First-principles data

With DFT (LDA), we obtain for HFeO₂ [#2] (at p = 6 GPa) a total magnetic moment per atom of 0.0 μ_B/atom.
With vdW-DF-C09, we obtain for lanthanum orthoferrite [#221] a total magnetic moment per atom of 0.5 μ_B/atom. When LaFeO3 (orthorhombic perovskite, Pnma) is measured, the saturation moment per atom is 0.0088 μB (single crystal, in a saturating field, weak ferromagnetic moment of canted antiferromagnet, bulk).
Calculations on Co3Ag3Al2 [Fmmm] with DFT-PBEsol yield a total magnetic moment per atom of 0.3 μ_B/atom.
With PW91, we obtain for Mn₆ZnGeC₂ [#123] (+2.25% shear, axes [100] and [001]) a total magnetic moment per atom of 0.9 μ_B/atom.
With DFT-PBE, we obtain for CoFe [Cmmm] a total magnetic moment per atom of 2.1 μ_B/atom. When CoFe (phase not stated) is measured, the saturation moment per atom is 2.4 μB (293 K).
Calculations on ScFeAl [Amm2] with DFT-PBE yield a total magnetic moment per atom of 0.5 μ_B/atom.
Calculations on Ba₃LuCrO₆ [#167] with PBE+U yield a total magnetic moment per atom of 0.0 μ_B/atom.
With PBE+U, we obtain for MnCoV₄O₈ [#82] a total magnetic moment per atom of 0.0 μ_B/atom.
With DFT-PBE, we obtain for MnSn2 [I4/mcm] (+1% uniaxial strain along [100], other dimensions held) a total magnetic moment per atom of 0.7 μ_B/atom.
Calculations on MoVS₄ [#187] ((0001) biaxial strain, ε = -3.6%) with DFT (LDA) yield a total magnetic moment per atom of 0.0 μ_B/atom.
Calculations on Mn2HfTiO6 [R3] (+1% biaxial strain in the (0001) plane) with DFT (r2SCAN) yield a total magnetic moment per atom of 0.0 μ_B/atom.
Calculations on FeNiO2 [C2/m] (+2% biaxial strain in the (100) plane, other dimensions held) with revPBE yield a total magnetic moment per atom of 0.0 μ_B/atom.